Computed values

compound; system; theory; remark; result
bare β-Si3N4(0001); "N atom (in C2H6N; bonded to 2 C, and to Si of the surface) of the adsorbed product of the step SiMe3(NMe2) → SiMe3* + NMe2*, coverage 0.67 per nm²"; r²SCAN ΔSCF on r²SCAN+rVV10 geometries; "its lab check passed, but had no case like this; the surface is metastable, as it has a lower form; the product may have lower forms"; "N 1s XPS peak position on a binding-energy scale zeroed at the adsorbate-free surface's vacuum level and calibrated with one measured line 403.78 eV; E_B(N 1s) − E_B(substrate N 1s) 1.14 eV; ΔBE_initial(N 1s) vs. substrate peak 0.60 eV; final-state relaxation term in BE(N 1s) − BE(substrate N 1s) 0.54 eV"
(101) surface of α-cristobalite SiO2 with a single-silanol density of 4.9 nm⁻²; "N atom (in C6H15HfN2; bonded to 2 C and Hf; accepting an H bond from O) of the adsorbed product of the step O-Hf(NEtMe)3* → O-Hf(NEtMe)(NMeCHMe)* + HNEtMe (earlier: Hf(NEtMe)4 binds at O-H and loses NEtMe as HNEtMe), surface coverage 0.61 nm⁻²"; PBEsol ΔSCF on r²SCAN+rVV10 geometries; "its lab check passed, but had no case like this; the product may have lower forms"; N 1s XPS peak position on a binding-energy scale zeroed at the adsorbate-free surface's vacuum level and calibrated with one measured line 403.34 eV